Calculated properties

HSE gives Hf substituting for Nb in Nb2IrRh (space group P4/mmm) (1 in 16) a substitution energy E_sub of -0.6 eV.
GGA-PBEsol predicts that a (110) slab of Mg-In compound Mg4In3 (space group Immm) (d_slab = 7.8 Å) has an E_vac − E_F of 3.9 eV.
r²SCAN gives a neutral Sc monovacancy in Sc-Pd-In compound ScPdIn5 (space group P4/mmm) (28-atom supercell) a D(E) averaged from about 0.4 eV below to about 0.4 eV above E_F of 0.338 states/eV per atom.
HISS predicts that potassium tantalate (space group Pm-3m) has a calculated largest energy gap near the Fermi level of 4.365 eV and a calculated HOMO-LUMO gap of 4.365 eV. Experiment gives KTaO3 (Pm-3m) a band gap of 3.5 eV (n-type).
SevenNet-l3i5 (machine-learned potential) predicts that substitutional Mo on the Ti site (next to 4 C and 2 N) in ordered Hf0.5Ti1.5CN (space group P4/mmm) (1/12 substitution) has a substitution energy E_sub of 2.3 eV.
HSE gives the (10-10) surface of Hf4In2BN (space group P-3m1) (14.4 Å film) a calculated bandgap energy of 0.0 eV.
GGA-PBEsol gives the V-Co compound V5Co (space group Cmmm) a B_0 of 216 GPa.
r²SCAN gives a (0001) slab of Mg-Ru-In compound Mg2RuIn (space group P6_3/mmc) (d_slab = 8.3 Å) a surface energy of 1.0 J/m2.
HSE predicts that the (100) ordered Mg0.5Hg0.25Zn0.25S surface (space group I-42m) (d_slab = 5.7 Å) has a valence band maximum below the vacuum level of 6.5 eV.
GGA-PBEsol gives neutral interstitial Sn in Ba-Cu-Sn compound BaCuSn (space group P-6m2) (24-atom simulation cell, with respect to the elemental phases) a formation energy of -0.1 eV.
GGA-PBEsol predicts that the (010) In2AlAs2Sb surface (space group Cm) (d_slab = 8.6 Å) has a calculated bandgap energy of 1.0 eV.
PBEsol+DMFT predicts that a (100) slab of scandium manganese germanide (Sc2MnGe2) (space group P4/mbm) (d_slab = 9.8 Å) (remark: not the ground state) has a maximum dynamically screened moment of a d shell in the paramagnetic state of 3.667 μB and a maximum instantaneous local moment of a d shell of 3.780 μB.